Simulation summary

We ran transition-state theory on optB88-vdW//r2SCAN+rVV10 on the reaction HfCp2Cl2 → C10H9Cl2Hf* + H* (by C-H scission; HfCp2Cl2 = dichlorobis(cyclopentadienyl)hafnium) at a full inhibitor layer of (dimethylamino)trimethylsilane (bound by SiMe3(NMe2) → SiC5H14N* + ½ H2; 1.9 per nm²) on clean Ru(0001) surface (surface cell area 1.57 nm², p = 10 Pa) (remark: not checked against measurements; an unconfirmed saddle; the inhibitors move aside, over an unknown barrier; with estimated vibrations) and found that its Arrhenius activation energy E_a with the adsorbed state as initial state, T = 250 °C is 0.26 eV, its base-10 logarithm of the unimolecular rate constant from the adsorbed state in s⁻¹ at 250 °C is 9.7, its common logarithm of the rate coefficient for the reverse process (per second) at 250 °C is 7.2 and its lg of the reactive collision probability at the surface at 250 °C is -2.3. We ran transition-state theory on ωB97M-V//r2SCAN+rVV10 on the reaction O-H* + HfCl4 → O-HfCl3* + HCl on hydroxylated monoclinic ZrO2 (-111) surface with a bridging OH density of 4.5 nm⁻² (surface cell area 1.33 nm², p = 10 Pa) (remark: r2SCAN+rVV10 missed its lab check on sticking probabilities; a higher saddle may lie on the way; an unconfirmed saddle; includes a rearrangement of the surface; the saddle covers only part of the step; the saddle may be that of another motion; with estimated vibrations) and found that its Arrhenius activation energy E_a with the adsorbed state as initial state, T = 250 °C is 1.30 eV and its base-10 logarithm of the unimolecular rate constant from the adsorbed state in s⁻¹ at 250 °C is 0.7. When the reaction O-H* + MoO2Cl2 → O-MoO2Cl* + HCl at a full inhibitor layer of pinacolborane (bound by HBpin + H* → BC6H12O2* + H2; 2.8 per nm²), less one molecule per cell, on amorphous SiO2 surface bearing 4.1 OH groups per nm² (surface cell area 1.45 nm², p = 10 Pa) is calculated with transition-state theory on HSE06-D3(BJ)//r2SCAN+rVV10 (remark: not checked against measurements; one patch of a glass that a learned potential made; the slab has a lower form; with estimated vibrations), the Arrhenius activation energy E_a with the adsorbed state as initial state, T = 400 °C is 0.68 eV, the base-10 logarithm of the unimolecular rate constant from the adsorbed state in s⁻¹ at 400 °C is 6.7, the common logarithm of the rate coefficient for the reverse process (per second) at 400 °C is 10.5, the Arrhenius activation energy for desorption of the gaseous product at 400 °C is 0.38 eV, the 400 °C desorption rate constant of the gaseous product, as log10(k/s⁻¹) is 12.8 and the lg of the reactive collision probability at the surface at 400 °C is -5.1. When the reaction Ru(dmbd)(CO)3 → Ru(dmbd)(CO)2* + CO* (Ru(dmbd)(CO)3 = tricarbonyl(2,3-dimethylbutadiene)ruthenium) at a full inhibitor layer of ethanol (bound by EtOH → C2H5O* + ½ H2; 6.7 per nm²) on TiN(100) (clean surface) (surface cell area 1.78 nm², p = 10 Pa) is calculated with transition-state theory on rev-vdW-DF2//r2SCAN+rVV10 (remark: not checked against measurements; an unconfirmed saddle; with estimated vibrations), the Arrhenius activation energy E_a with the adsorbed state as initial state, T = 250 °C is 2.10 eV, the base-10 logarithm of the unimolecular rate constant from the adsorbed state in s⁻¹ at 250 °C is -8.4, the common logarithm of the rate coefficient for the reverse process (per second) at 250 °C is 6.8 and the log10 of the forward rate per site in s⁻¹ at 250 °C, ignoring the reverse reaction is -20.2. We ran transition-state theory on optB88-vdW//r2SCAN+rVV10 on the reaction [C6H6N]* + Mo(cht)(CO)3 → [C6H6N]Mo(cht)(CO)2* + CO (Mo(cht)(CO)3 = tricarbonyl(cycloheptatriene)molybdenum) at a full inhibitor layer of aniline (bound by aniline + OH* → C6H6N* + H2O; 4.5 per nm²) on amorphous Al2O3 surface bearing 7.2 OH groups per nm² (surface cell area 1.11 nm², p = 10 Pa) (remark: not checked against measurements; from a constrained structure, not a true saddle; one patch of a glass that a learned potential made; the slab has a lower form; with estimated vibrations) and found that its Arrhenius activation energy E_a with the adsorbed state as initial state, T = 250 °C is 5.81 eV, its base-10 logarithm of the unimolecular rate constant from the adsorbed state in s⁻¹ at 250 °C is -44.2 and its lg of the reactive collision probability at the surface at 250 °C is -56.1. When the reaction O-H* + SiMe(NMe2)3 → O-SiMe(NMe2)2* + HNMe2 (SiMe(NMe2)3 = tris(dimethylamino)(methyl)silane) on amorphous HfO2 surface bearing 6.7 OH groups per nm² (surface cell area 1.19 nm², p = 10 Pa) is calculated with transition-state theory on r2SCAN+rVV10 (remark: this method missed its lab check on sticking probabilities; one patch of a glass that a learned potential made), the Arrhenius activation energy E_a with the adsorbed state as initial state, T = 250 °C is 1.15 eV, the base-10 logarithm of the Arrhenius A factor for reaction from the adsorbed precursor state in s⁻¹ at 250 °C is 11.5, the base-10 logarithm of the unimolecular rate constant from the adsorbed state in s⁻¹ at 250 °C is 0.5, the common logarithm of the rate coefficient for the reverse process (per second) at 250 °C is -4.1 and the lg of the reactive collision probability at the surface at 250 °C is -8.3. When the reaction Hf(NMe2)4 → C8H23HfN4* + H* (by C-H scission; Hf(NMe2)4 = tetrakis(dimethylamido)hafnium) at a full inhibitor layer of ethanol (bound by EtOH → C2H5O* + ½ H2; 5.9 per nm²) on clean Mo(110) surface (surface cell area 1.54 nm², p = 10 Pa) is calculated with transition-state theory on rev-vdW-DF2//r2SCAN+rVV10 (remark: not checked against measurements; an unconfirmed saddle; with estimated vibrations), the Arrhenius activation energy E_a with the adsorbed state as initial state, T = 250 °C is 1.61 eV, the base-10 logarithm of the unimolecular rate constant from the adsorbed state in s⁻¹ at 250 °C is -6.4, the common logarithm of the rate coefficient for the reverse process (per second) at 250 °C is 5.1 and the lg of the reactive collision probability at the surface at 250 °C is -21.2. We ran transition-state theory on HSE06-D3(BJ)//r2SCAN+rVV10 on the reaction [C4H9O3P]H* + Hf(NMe2)4 → [C4H9O3P]Hf(NMe2)3* + HNMe2 (Hf(NMe2)4 = tetrakis(dimethylamido)hafnium) at a full inhibitor layer of butylphosphonic acid (bound by BuPO3H2 + H* → PC4H10O3* + H2; 5.1 per nm²), less one molecule per cell, on Si(100)-(2×1), with one H on each dimer atom (1.18 nm² cell, gas at 10 Pa) (remark: not checked against measurements; with estimated vibrations) and found that its Arrhenius activation energy E_a with the adsorbed state as initial state, T = 250 °C is 1.50 eV, its base-10 logarithm of the unimolecular rate constant from the adsorbed state in s⁻¹ at 250 °C is -5.2, its common logarithm of the rate coefficient for the reverse process (per second) at 250 °C is 5.4 and its lg of the reactive collision probability at the surface at 250 °C is -18.7. We ran transition-state theory on r2SCAN+rVV10 on the reaction [C5H7O2]* + Mo(NtBu)2(NMe2)2 → NMe2* + [C5H7O2]Mo(NtBu)2(NMe2) (Mo(NtBu)2(NMe2)2 = bis(tert-butylimido)bis(dimethylamido)molybdenum) at a full inhibitor layer of acetylacetone (enol) (bound by Hacac + NH2* → C5H7O2* + NH3; 3.4 per nm²) on amorphous Si3N4 surface with 4.3 NH2 nm⁻² and 4.3 NH nm⁻² (surface cell area 1.16 nm², p = 10 Pa) (remark: not checked against measurements; crowded by its periodic images; from a constrained structure, not a true saddle; its edge-sharing tetrahedra may be unusually reactive; one patch of a glass that a learned potential made; the slab has a lower form; with estimated vibrations) and found that its Arrhenius activation energy E_a with the adsorbed state as initial state, T = 250 °C is 5.55 eV, its base-10 logarithm of the Arrhenius A factor for reaction from the adsorbed precursor state in s⁻¹ at 250 °C is 10.7 and its base-10 logarithm of the unimolecular rate constant from the adsorbed state in s⁻¹ at 250 °C is -42.8. When the reaction [C2H5O]* + MoCl5 → Cl* + [C2H5O]MoCl4 at a full inhibitor layer of ethanol (bound by EtOH + OH* → C2H5O* + H2O; 4.7 per nm²) on amorphous Ta2O5 surface bearing 4.7 OH groups per nm² (surface cell area 1.27 nm², p = 10 Pa) is calculated with transition-state theory on rev-vdW-DF2//r2SCAN+rVV10 (remark: not checked against measurements; a higher saddle may lie on the way; from a constrained structure, not a true saddle; one patch of a glass that a learned potential made; the products lie above the transition state; the slab has a lower form; the top may be a constrained point on the way into the layer; with estimated vibrations), the Arrhenius activation energy E_a with the adsorbed state as initial state, T = 400 °C is 0.24 eV, the base-10 logarithm of the unimolecular rate constant from the adsorbed state in s⁻¹ at 400 °C is 10.4 and the lg of the reactive collision probability at the surface at 400 °C is -3.8. We ran transition-state theory on r2SCAN+rVV10 on the reaction [C4H10O3P]H* + Hf(MeCp)2Me(OMe) → [C4H10O3P]Hf(MeCp)2(OMe)* + CH4 (Hf(MeCp)2Me(OMe) = methoxo(methyl)bis(methylcyclopentadienyl)hafnium) at a full inhibitor layer of butylphosphonic acid (bound by BuPO3H2 → PC4H10O3* + ½ H2; 5.4 per nm²), less one molecule per cell, on clean W(110) surface (surface cell area 1.48 nm², p = 10 Pa) (remark: not checked against measurements; the reference layer relaxed to a lower form; with estimated vibrations) and found that its Arrhenius activation energy E_a with the adsorbed state as initial state, T = 250 °C is 1.43 eV, its base-10 logarithm of the Arrhenius A factor for reaction from the adsorbed precursor state in s⁻¹ at 250 °C is 9.7, its base-10 logarithm of the unimolecular rate constant from the adsorbed state in s⁻¹ at 250 °C is -4.0 and its lg of the reactive collision probability at the surface at 250 °C is -17.7. We ran transition-state theory on rev-vdW-DF2//r2SCAN+rVV10 on the reaction OH* + H2 → H* + H2O on Cu2O(100) with 5.6 bridging OH per nm² (a model of copper's native oxide) (1.43 nm² cell, gas at 10 Pa) (remark: r2SCAN+rVV10 missed its lab check on barriers) and found that its Arrhenius activation energy E_a with the adsorbed state as initial state, T = 250 °C is 1.04 eV, its base-10 logarithm of the unimolecular rate constant from the adsorbed state in s⁻¹ at 250 °C is 0.5, its common logarithm of the rate coefficient for the reverse process (per second) at 250 °C is 10.2 and its lg of the reactive collision probability at the surface at 250 °C is -12.0. When the reaction O-H* + MoCl5 → O-MoCl4* + HCl at a full inhibitor layer of (dimethylamino)trimethylsilane (bound by SiMe3(NMe2) + H* → SiC3H9* + C2H7N; 2.5 per nm²), less one molecule per cell, on amorphous Si2N2O with 1.7 NH2, 3.4 OH and 3.4 NH per nm² (1.18 nm² cell, gas at 10 Pa) is calculated with transition-state theory on optB88-vdW//r2SCAN+rVV10 (remark: not checked against measurements; an unconfirmed saddle; its edge-sharing tetrahedra may be unusually reactive; one patch of a glass that a learned potential made; the slab has a lower form; with estimated vibrations), the Arrhenius activation energy E_a with the adsorbed state as initial state, T = 400 °C is 0.54 eV, the base-10 logarithm of the unimolecular rate constant from the adsorbed state in s⁻¹ at 400 °C is 5.3, the common logarithm of the rate coefficient for the reverse process (per second) at 400 °C is -1.7 and the lg of the reactive collision probability at the surface at 400 °C is -5.6.